the (10-16)[1-210] symmetric tilt grain boundary in hcp Zr was studied in RPBE (remark: not checked against measurements), where its work of separation (W_sep) equals 2.53 J/m².